DFT results

- amorphous Al2O3 surface at a coverage of 7.2 OH per nm², C atom (bonded to H and 2 C; one of 5 alike) of intact adsorbed benzaldehyde, surface coverage 0.90 nm⁻²: PBEsol ΔSCF on r2SCAN+rVV10 geometries (remark: not checked against measurements; one small patch, and a learned potential made the glass; the surface is metastable, as it has a lower form; less sure, as electrons probably drifted into a level that the hole pulls down) core-level C 1s binding-energy shift (relative to C bonded to H and 2 C in gaseous benzaldehyde, 1.39 and 1.39 Å from its heavy neighbours) -0.20 eV
- bixbyite In2O3 (Ia-3, #206), S-for-O substitution, charge +3, spin 1/2, about C1 symmetry, nucleus: S with 1 O at 1.59 Å and 3 In at 2.51 to 2.63 Å, part of the defect and with the most spin: r2SCAN on HSE06 geometries (remark: this charge is never the stable one; the isotropic part lacks core polarization) ³³S hfcc a_iso 46.3 MHz, anisotropic ³³S hyperfine parameter b (A∥ = a + 2b) 45.3 MHz
- gaseous CH2SiMe3, name: trimethylsilylmethyl radical: binary-encounter-Bethe (BEB) theory on Hartree-Fock orbitals with an ωB97M-V threshold (remark: not checked against measurements) electron energy at the peak of the ionisation cross section 71 eV
- alpha-cristobalite SiO2 (101) surface, single silanol coverage 4.9 /nm², reaction O-ZrCl3* + NH3 → O-ZrCl2(NH2)* + HCl (co-reactant's ligand exchange; following O-H* + ZrCl4 → O-ZrCl3* + HCl; the grafted Zr is bonded to one O and one OH of the surface), 1.63 nm² supercell: transition-state theory on RPBE//r2SCAN+rVV10 (remark: r2SCAN+rVV10 missed its lab check on barriers; the products lie above the transition state) log10 of the gas-surface reaction rate in s⁻¹ per free site at a reactant gas pressure of 1 Torr and 200 °C -7.1, log10 of the gas-surface reaction rate in s⁻¹ per free site at a reactant gas pressure of 1 Torr and 300 °C -5.4, log10 of the gas-surface reaction rate in s⁻¹ per free site at a reactant gas pressure of 1 Torr and 400 °C -4.1, log10[k(100 °C)/s⁻¹], starting from the adsorbed state -7.0, log10[k(200 °C)/s⁻¹], starting from the adsorbed state -2.7, log10[k(300 °C)/s⁻¹], starting from the adsorbed state 0.2
- InGaZnO4 (amorphous, quench rate = 3 K/ps), O atom (bonded to 2 In and 1 Ga; 2.64 Å from the defect) at interstitial H (charge -1; as H on metal; nearest metals In at 1.9 Å, In at 2.0 Å, Ga at 2.7 Å, Ga at 2.8 Å and Zn at 3.0 Å): r2SCAN (remark: not checked against measurements; a learned potential made the glass; usually not the lowest form at this charge; without the cell's charged background, about 0.2 eV higher per unit of positive charge; with the core hole its sign may differ) O 1s binding energy shift in the initial-state approximation, relative to the O mean in the pristine film -0.01 eV, initial-state contribution to the O 1s binding energy shift, referenced to the same atom with no defect present -0.20 eV
- P63mc 4H-SiC with 6.25% P occupancy of the C sublattice (3.0×10²¹ cm⁻³), periodic array of neutral dopants, site beside 4 Si (hexagonal), at the undoped r2SCAN lattice, a competing form, moved to the site beside 4 Si (quasi-cubic), site symmetry 3m: r2SCAN (remark: not checked against measurements) relative energy ΔE with respect to the lowest-energy configuration of site symmetry 3m 0.07 eV, average P nearest-neighbor distance 2.145 angstrom, displacement Δr of P relative to the host lattice site 0.02 angstrom
- reaction AlCpCl* → AlCl* + (Cp)* on Al/Ir-terminated IrAl(110): harmonic transition-state theory on RPBE//rev-vdW-DF2 log10 of the rate constant of the forward reaction in s⁻¹ at 200 °C 9.6, log10 of the rate constant of the forward reaction in s⁻¹ at 300 °C 10.3, log10 of the rate constant of the forward reaction in s⁻¹ at 400 °C 10.8, log10(k_rev/s⁻¹) at 300 °C, per site at unit coverages 9.8
- rutile TiO2 with 2 Ti replaced by Sn in a supercell of 8 formula units, single SQS, zero stress, space group P1, ideal rutile axes with a ≤ b: PBEsol (remark: not checked against measurements) length of lattice vector a 4.644 angstrom, unit cell parameter b 4.647 angstrom, unit-cell dimension c 3.011 angstrom, V_cell/Z 32.49 Å3
- cubic BAs (F-43m), Ru on B's site, charge +1, no free-carrier scattering: HSE06 (partly with r2SCAN force constants) + T-matrix and Boltzmann transport (remark: the same calculation in r2SCAN missed its lab check on dopants that give free carriers; from a small supercell, whose images affect the defect strongly) phonon thermal conductivity at room temperature and a defect density of 1 × 10¹⁷ cm⁻³ 1590 W m⁻¹ K⁻¹, lattice thermal conductivity (LTC) with 1 × 10^18 defects/cm^3 at room temperature 1340 W m⁻¹ K⁻¹, κ_lat(300 K) at a defect concentration of 1×10¹⁹ cm⁻³ 607 W m⁻¹ K⁻¹, κph (T = 300 K, N_def = 1 × 10²⁰ cm⁻³) 159 W m⁻¹ K⁻¹, κL at room temperature with 1 × 10²¹ defects/cm³ 48.3 W m⁻¹ K⁻¹
- gas-phase reaction Ti(N(CH3)2)4 → TiH(N(CH3)2)3 + CH3NCH2: RPBE//PBE0-D3(BJ) (remark: not checked against measurements) molar reaction enthalpy at 298 K 146.1 kJ mol⁻¹
- Si28B6P4O75 glass (a borophosphosilicate with Si, B and P in the atomic proportions 14:3:2), one H2 molecule, site: bottleneck of one cell, ring atoms: 4 Si, 1 B, 2 P, 7 O, center to nearest atom of undisturbed glass: 1.96 Å, closest contact: H–O 2.35 Å: PBE0-D3(BJ) on r2SCAN+rVV10 geometries (remark: not checked against measurements; the glass is a bond-switching model) activation energy of permeability (peak of the lowest-barrier path across the glass, gas-phase reference) 0.48 eV, diffusion energy barrier ΔE_diff (top of the easiest pathway through the glass, with the lowest-energy site as zero) 0.63 eV
- EtSH adsorbed on 4H-SiC(0001), with one OH on each top Si atom, 1.02 intact molecules per nm²: HSE06-D3//r2SCAN+rVV10 (remark: not checked against measurements; an idealized termination) adsorption energy (negative if bound) -0.40 eV
- isolated neutral Ru–Bi atom pair, ΔE = E_pair − ΣE_atom, lowest electronic state identified: scalar-relativistic CCSD(T) (remark: not checked against measurements; lacks spin-orbit coupling, which matters here) interaction energy at a separation of 1.2 Å 134.5 eV, interaction energy at a separation of 1.4 Å 57.77 eV, interaction energy at a separation of 1.8 Å 7.744 eV, interaction energy at a separation of 2 Å 1.324 eV, interaction energy at a separation of 2.2 Å -1.127 eV, interaction energy at a separation of 2.4 Å -1.786 eV
- MoO2Br2 adsorbed on the Mo(110) surface precovered with 7.1 × 10^14 NH/cm², supercell area of 1.12 nm²: rev-vdW-DF2 (remark: this method missed its lab check on clean surfaces; the layer rearranges into a higher form than its reference, and a lower one may exist; it may split as it lands; the layer has a lower arrangement that the search missed; the search may have missed a lower arrangement of the layer) E_ads − E_ads(clean surface), positive if weaker 0.62 eV
- tetragonal LaRh2P2 (P4/nmm, #129), DFT-r2SCAN optimised crystal structure: HSE06 + Boltzmann transport with a constant mean free path (remark: the same calculation in r2SCAN missed its lab check; so anisotropic that a polycrystal's value can lie far from the mean) apparent carrier concentration from the magnitude of the mean Hall coefficient at 295 K 1.58 ×10²² cm⁻³, Hall mobility μH at 295 K per nanometer of mean free path 1.99 cm2/V·s
- thermal ALD of CuAl2 on Al-terminated θ-CuAl2(001) from [Cu(Me-amd)]2, then AlI3, then H2, doses: 10 Pa for 2 s then 100 Pa for 10 s then 100 Pa for 10 s, with 5 s purges, Me-amd: N,N'-dimethylacetamidinate: a mean-field microkinetic model on r2SCAN+rVV10//rev-vdW-DF2 (worse than guessing on published processes) (remark: this model missed its lab check; growth from the precursor alone may be false; the precursor already loosens a ligand as it lands; the model has no sink for the precursor's carbon, so any that stays limits growth; saturation is unsure, as dense layers rebuild the surface; no growth of CuAl2, with solid AlN favoured; that may be false, as this functional puts deposition too far uphill) net Al growth per cycle at 100 °C 0.00 atoms/nm², net Cu growth per cycle at 100 °C 0.00 atoms/nm²
- Al at the Σ5 (210)[001] symmetric tilt grain boundary in fcc Cu, substituting for Cu, 1.17 solute atoms per nm²: PBEsol + Landauer transport (remark: the same calculation in r2SCAN missed its lab check on pure metals' clean boundaries; may not be converged) RA_doped − RA_clean -0.012 fΩ m², RA 0.127 fΩ m², mean electron reflection probability 12.8 %, Landauer G/A 1.011 ×10¹⁵ S/m²
- gaseous SiF(OMe)3, name: fluorotrimethoxysilane: ωB97M-V//ωB97X-D3(BJ) energy change of the cation on relaxation from the neutral geometry -0.83 eV
- hydroxylated hexagonal La2O3(0001) surface at a coverage of 10.0 OH nm⁻², C atom (in C4H12HfN2; bonded to 3 H and N; one of 4 alike) of the adsorbed product of the step O-H* + O-Hf(NMe2)3* → (O)2Hf(NMe2)2* + HNMe2 (earlier: Hf(NMe2)4 binds at O-H and loses NMe2 as HNMe2), surface coverage 0.83 nm⁻²: HSE06 ΔSCF on r2SCAN+rVV10 geometries (remark: not checked against measurements; one of several forms of this termination; the surface is metastable, as it has a lower form; the product may have lower forms; a little less sure, as it converged slowly) C 1s binding energy shift relative to C bonded to 3 H and one N in gas-phase TDMAH -1.63 eV
- amorphous ternary oxide containing indium and gallium in a mole ratio of 2 to 1, O atom (neighbours Ga at 1.98 Å (which has 6 O), In at 2.10 Å (6 O), In at 2.14 Å (6 O)), undefected host, quenched structure no. 2: HSE06 ΔSCF on r2SCAN geometries (remark: not checked against measurements; a learned potential made the glass) O 1s core-level binding energy shift relative to the O average in the defect-free film -0.60 eV
- amorphous SiO2 with an orthorhombic Hf0.5Zr0.5O2(100) overlayer, model's only Zr atom bonded to six O in the orthorhombic Hf0.5Zr0.5O2 in a stack: PBEsol on HSE06 geometries (remark: atoms' shifts narrowly missed their lab check; one small model of the interface; the alloy is an ordered stand-in) initial-state Zr 3d binding-energy shift (relative to the mean line inside the orthorhombic Hf0.5Zr0.5O2) -0.44 eV
- the reaction CH3OH* → CH2OH* + H* on Ni-terminated δ-Ni2Si(100) (axes b < a < c): harmonic transition-state theory on optB88-vdW//rev-vdW-DF2 (remark: the same calculation in rev-vdW-DF2 missed its lab check on barriers) log10 of the rate constant of the forward reaction in s⁻¹ at 200 °C 2.3, log10 of the rate constant of the forward reaction in s⁻¹ at 300 °C 4.0, log10 of the rate constant of the forward reaction in s⁻¹ at 400 °C 5.2, log10(k_rev/s⁻¹) at 300 °C, per site at unit coverages 8.7, log10 of the reaction probability per incident gas molecule at 300 °C -5.0
- Si-H oxidation in SiH(GeH3)F-H (SiGe model cluster) by CH3COOOH(aq), reactants plus 3 explicit H2O, etchant conc. 1 M, multistep oxidative route: ωB97M-V/SMD//B3LYP-D4 (remark: this method missed its lab check) ΔE_elec of the reactant complex vs. separated reactants -32.7 kJ mol⁻¹, Eel(TS1) − Eel(separated reactants) for Si–O bond formation with H transfer -14.6 kJ mol⁻¹, relative electronic energy of the adduct intermediate (separated reactants set to zero) -15.3 kJ mol⁻¹, electronic energy of the second transition state relative to the separated reactants (H-O forms, Si-H breaks, O-O breaks and H transfer) 41.8 kJ/mol, electronic energy of the product complex relative to the isolated reactants -485.9 kJ mol⁻¹
- β-Si3N4 (P63/m, #176), complex formed by a vacancy on the N sublattice and a Mg-for-Si substitution, N site type: 3 × Si at mean 1.73 Å, spin polarization 0 μB at q = +1 and 1 μB at q = 0: HSE06 (remark: one charge is never the lowest (negative U)) (1+/0) thermodynamic transition level above the valence band edge 1.66 eV, (1+/0) thermodynamic transition level below the conduction band edge 4.10 eV
- Hf0.5Zr0.5O2:Sc (Pca2₁, 12.5% cation-site substitution, 3.12% of O sites vacant for charge balance), (001) film, 0% biaxial strain, Hf14Zr14Sc4O62 SQS cell, single domain, axis 1 = long axis, axis 3 ∥ P (fluorite reference): LDA (remark: not checked against measurements; the polar phase is strongly distorted; functionals disagree widely) piezoelectric stress coefficient e33 -0.07 C m⁻²
- the aqueous cleavage of the Sb-O bond of Sb(OH)2-OSb(OH)2 (a cluster model of the native oxide of a III-V compound of Sb) by water, 3 further explicit waters, in pure water, associative path: PBE0-D3(BJ)/SMD//B3LYP-D4 (remark: this method missed its lab check) ΔG‡ at 25 °C (maximum rise in G from the reactants or any prior minimum) 62.6 kJ mol⁻¹, log₁₀(k_TST/s⁻¹) per bond (pure H₂O, 25 °C) 1.8
- Mo interstitial in a-Si2N2O, charge +3, Fermi level at the gap centre, ⟨lowest-energy site⟩ averaged over the simulation cells: DD-PBE0 on r2SCAN geometries (remark: not checked against measurements; a learned potential made the glass; the guest binds to a flaw of the glass in some cells) solution energy relative to an isolated Mo atom 0.67 eV
- gaseous ZnHCl, name: chlorohydridozinc: ωB97M-V//ωB97X-D3(BJ) Zn 4s character of the excess-electron orbital in the relaxed anion 41 %, H 1s character of the excess-electron orbital in the relaxed anion 21 %, Cl 3p character of the excess-electron orbital in the relaxed anion 7 %, excess-electron MO fraction outside the free atoms' occupied AO shells (optimized anion) 29 %, rms radius of the added electron's orbital at the anion equilibrium geometry 2.2 angstrom
- gas-phase ion-pair formation e⁻ + GaH3(OMe2) → GaH2(OMe2)⁺ + H⁻ + e⁻: B2GP-PLYP-D3(BJ)//ωB97X-D3(BJ) (remark: not checked against measurements) reaction threshold energy from thermochemistry at 0 K 8.33 eV
- surface reaction CHCHC_ads → CHC_ads + CH_ads over Ni(111): harmonic transition-state theory on optB88-vdW//rev-vdW-DF2 (remark: the same calculation in rev-vdW-DF2 missed its lab check on barriers) log10 of the rate constant of the forward reaction in s⁻¹ at 200 °C 3.3, log10 of the rate constant of the forward reaction in s⁻¹ at 300 °C 5.1, log10 of the rate constant of the forward reaction in s⁻¹ at 400 °C 6.3, log10(k_rev/s⁻¹) at 300 °C, per site at unit coverages 4.0
- fcc Rh Σ9[1-10](114) STGB: r2SCAN (remark: this method missed its lab check) grain boundary energy per unit area 1.258 J/m², excess volume per area, ΔV/A 0.16 angstrom
- m-HfO2, Co-for-Hf substitution: r2SCAN with HSE06 band edges (remark: less sure for a partly filled d or f shell; the host's gap may be too narrow; this method missed its lab check) (1+/0) thermodynamic transition level above the valence band edge 0.79 eV, (1+/0) thermodynamic transition level below the conduction band edge 4.90 eV, (0/1−) thermodynamic transition level above the valence band edge 1.29 eV, (0/1−) thermodynamic transition level below the conduction band edge 4.40 eV, (1−/2−) thermodynamic transition level above the valence band edge 2.38 eV, (1−/2−) thermodynamic transition level below the conduction band edge 3.31 eV